Calculated properties

At the r2SCAN level, AuGeTe [P213] shows an elastic shear modulus of 28 GPa and an E-modulus of 76 GPa. At the r2SCAN level, L12 Al3Zr shows an elastic shear modulus of 75 GPa and an E-modulus of 184 GPa. When Al3Zr (phase not stated) is measured, the Young's modulus is 196 GPa (phase of the measured sample not explicitly stated).